Computed values

At the ωB97M-V//ωB97X-D3(BJ) level, gaseous MoO2Cl(OiPr) (name: chloro(isopropoxo)dioxomolybdenum) shows a Mo 4d component of the MO hosting the attached electron after geometry relaxation of the anion of 61 %, an O 2p component of the MO hosting the attached electron after geometry relaxation of the anion of 22 %, a Cl 3p component of the MO hosting the attached electron after geometry relaxation of the anion of 8 %, a fraction of the excess-electron orbital not spanned by the occupied free-atom shells at the anion equilibrium geometry of 5 % and a √⟨r²⟩ of the excess-electron orbital at the anion's equilibrium structure of 1.6 angstrom. According to ωB97M-V//ωB97X-D3(BJ), gaseous MoCl2I (name: dichloroiodomolybdenum) has a Mo 4d component of the MO hosting the attached electron after geometry relaxation of the anion of 64 %, a Cl 3p component of the MO hosting the attached electron after geometry relaxation of the anion of 20 %, an I 5p component of the MO hosting the attached electron after geometry relaxation of the anion of 12 % and a √⟨r²⟩ of the excess-electron orbital at the anion's equilibrium structure of 1.9 angstrom. According to ωB97M-V//ωB97X-D3(BJ), gaseous MoF4(OH) (name: tetrafluoro(hydroxo)molybdenum) has a Mo 4d component of the MO hosting the attached electron after geometry relaxation of the anion of 69 %, a F 2p component of the MO hosting the attached electron after geometry relaxation of the anion of 25 %, a fraction of the excess-electron orbital not spanned by the occupied free-atom shells at the anion equilibrium geometry of 6 % and a √⟨r²⟩ of the excess-electron orbital at the anion's equilibrium structure of 1.3 angstrom. According to ωB97M-V//ωB97X-D3(BJ), gaseous MoO2(NEt2) (name: (diethylamido)dioxomolybdenum) has a Mo 4d component of the MO hosting the attached electron after geometry relaxation of the anion of 63 %, a Mo 5s component of the MO hosting the attached electron after geometry relaxation of the anion of 25 %, an O 2p component of the MO hosting the attached electron after geometry relaxation of the anion of 9 % and a √⟨r²⟩ of the excess-electron orbital at the anion's equilibrium structure of 1.6 angstrom. According to ωB97M-V//ωB97X-D3(BJ), gaseous Mo(MeCp)(CO)(NO) (name: carbonyl(methylcyclopentadienyl)(nitrosyl)molybdenum) has a Mo 4d component of the MO hosting the attached electron after geometry relaxation of the anion of 58 %, a C 2p component of the MO hosting the attached electron after geometry relaxation of the anion of 23 %, an O 2p component of the MO hosting the attached electron after geometry relaxation of the anion of 15 % and a √⟨r²⟩ of the excess-electron orbital at the anion's equilibrium structure of 1.7 angstrom. According to ωB97M-V//ωB97X-D3(BJ), gaseous MoF3Cl (name: chlorotrifluoromolybdenum) has a Mo 4d component of the MO hosting the attached electron after geometry relaxation of the anion of 75 %, a F 2p component of the MO hosting the attached electron after geometry relaxation of the anion of 20 %, a fraction of the excess-electron orbital not spanned by the occupied free-atom shells at the anion equilibrium geometry of 4 % and a √⟨r²⟩ of the excess-electron orbital at the anion's equilibrium structure of 1.2 angstrom. According to ωB97M-V//ωB97X-D3(BJ), gaseous MoOS2 (name: oxodisulfidomolybdenum) has a Mo 4d component of the MO hosting the attached electron after geometry relaxation of the anion of 65 %, a Mo 5s component of the MO hosting the attached electron after geometry relaxation of the anion of 17 %, a S 3p component of the MO hosting the attached electron after geometry relaxation of the anion of 10 %, an O 2p component of the MO hosting the attached electron after geometry relaxation of the anion of 5 % and a √⟨r²⟩ of the excess-electron orbital at the anion's equilibrium structure of 1.5 angstrom. According to ωB97M-V//ωB97X-D3(BJ), gaseous MoCl4(PMe3)2 (name: tetrachlorobis(trimethylphosphine)molybdenum) has a Mo 4d component of the MO hosting the attached electron after geometry relaxation of the anion of 72 %, a Cl 3p component of the MO hosting the attached electron after geometry relaxation of the anion of 24 % and a √⟨r²⟩ of the excess-electron orbital at the anion's equilibrium structure of 1.6 angstrom. At the ωB97M-V//ωB97X-D3(BJ) level, gaseous MoCl4(NH2) (name: amidotetrachloromolybdenum) shows a Mo 4d component of the MO hosting the attached electron after geometry relaxation of the anion of 66 %, a Cl 3p component of the MO hosting the attached electron after geometry relaxation of the anion of 30 % and a √⟨r²⟩ of the excess-electron orbital at the anion's equilibrium structure of 1.7 angstrom. According to ωB97M-V//ωB97X-D3(BJ), gaseous MoH(CO)4 (name: tetracarbonylhydridomolybdenum) has a Mo 4d component of the MO hosting the attached electron after geometry relaxation of the anion of 42 %, an O 2p component of the MO hosting the attached electron after geometry relaxation of the anion of 21 %, a C 2p component of the MO hosting the attached electron after geometry relaxation of the anion of 20 %, a H 1s component of the MO hosting the attached electron after geometry relaxation of the anion of 9 %, a Mo 5s component of the MO hosting the attached electron after geometry relaxation of the anion of 5 % and a √⟨r²⟩ of the excess-electron orbital at the anion's equilibrium structure of 2.0 angstrom. At the ωB97M-V//ωB97X-D3(BJ) level, gaseous MoOCl(OH) (name: chloro(hydroxo)oxomolybdenum) shows a Mo 4d component of the MO hosting the attached electron after geometry relaxation of the anion of 68 %, a Mo 5s component of the MO hosting the attached electron after geometry relaxation of the anion of 26 % and a √⟨r²⟩ of the excess-electron orbital at the anion's equilibrium structure of 1.6 angstrom. According to ωB97M-V//ωB97X-D3(BJ), gaseous MoHCl2 (name: dichlorohydridomolybdenum) has a Mo 4d component of the MO hosting the attached electron after geometry relaxation of the anion of 76 %, a Cl 3p component of the MO hosting the attached electron after geometry relaxation of the anion of 21 % and a √⟨r²⟩ of the excess-electron orbital at the anion's equilibrium structure of 1.6 angstrom.